First-principles data

optB88-vdW//rev-vdW-DF2 run on the reaction CH3C(C)CCH2* → CH3C(C)CCH* + H* on Ru(0001) (remark: the same calculation in rev-vdW-DF2 missed its lab check) finished: activation barrier from the adsorbed reactant = 0.48 eV
rev-vdW-DF2 run on the reaction COH* → CO* + H* on Mo(111) (remark: this method missed its lab check) finished: activation barrier from the adsorbed reactant = 0.38 eV